First-principles data

Q: What does DD-PBE0 on HSE06 geometries give for Be replacing B in hexagonal BN (at the measured lattice, charge 0, spin 1/2, about C2v symmetry, nucleus: B with 3 N at 1.41 to 1.47 Å, 3.95 Å from the atom with the most spin, mean of 2 alike)?
A: The isotropic ¹¹B hyperfine coupling a is -4.10 MHz, the axial ¹¹B hyperfine coupling b (A∥ = a + 2b) is -0.75 MHz, the quadrupole coupling eQVzz/h of ¹¹B is 3.72 MHz and the net spin on the atom (in its Voronoi cell) is -0.006 electrons.